Calculated properties

r2SCAN on HSE06 geometries predicts that Al_B in h-BN (P6_3/mmc, #194) (at the measured lattice, charge -1, spin 1/2, about Cs symmetry, nucleus: B with 3 N at 1.49 to 1.50 Å, with the most spin) (remark: this charge is never the stable one; in a test radical the isotropic part was over 25% off the all-electron value) has an a_iso(¹¹B) of 67.0 MHz and an A_dip(¹¹B) (A∥ = A_iso + 2A_dip) of 21.3 MHz.